1. Mn3HgS2Se2 (space group R3m): DFT (PBEsol) energy of formation -0.23 eV per atom